DFT results

| formula | symmetry | theory | electron band mass [mₑ] |
|---|---|---|---|
| silicon disulfide | P6$_{3}$22, hexagonal | PBEsol | 0.40 |